First-principles data

diamond-cubic Ge, S_Ge–Ga_Ge complex, at the measured lattice, charge 0, spin 1/2, about C3v symmetry, nucleus: S with 3 Ge at 2.48 to 2.49 Å and 1 Ga at 2.52 Å, part of the defect, 2.48 Å from the atom with the most spin by HSE06 hybrid DFT (remark: the cell is far too small for this state; sensitive to the k-mesh) → ³³S quadrupolar coupling constant CQ 9.81 MHz, quadrupole asymmetry parameter 0.00, net spin within the atom's Voronoi cell 0.058 electrons, s contribution to the site's PAW-sphere spin magnetisation 0.047 electrons, spin-up minus spin-down p occupation in the atom's PAW sphere -0.006 electrons, atomic d spin population ρd (PAW sphere) 0.003 electrons
monoclinic HfO2 in P21/c, Mg on Hf's site next to S on O's site, charge -1, spin 1/2, on the O site with 3 Hf at a mean 2.08 Å, about C1 symmetry, nucleus: S with 1 O at 2.31 Å, 1 Mg at 2.36 Å and 3 Hf at 2.47 to 2.88 Å, part of the defect and with the most spin by PBEsol on HSE06 geometries (remark: this charge is never the stable one) → ³³S quadrupolar coupling constant CQ -31.4 MHz, net spin within the atom's Voronoi cell 0.454 electrons
monoclinic Ga2O3, S_O–Fe_Ga complex, charge +2, spin 5/2, on the O site with 3 Ga at a mean 1.91 Å and the Ga site with 6 O at a mean 2.00 Å, about C1 symmetry, nucleus: S with 1 O at 1.67 Å, 2 Ga at 2.25 to 2.37 Å and 1 Fe at 2.63 Å, part of the defect, 2.63 Å from the atom with the most spin by r²SCAN on HSE06 geometries → ³³S quadrupolar coupling constant CQ -53.6 MHz, net spin within the atom's Voronoi cell 0.068 electrons